Calculated properties

## Ca2PdH4 (I4/mmm)
PET-MAD-S 1.6 (machine-learned potential) results
lowest optical phonon at the zone centre (negative if imaginary): 119.2 cm⁻¹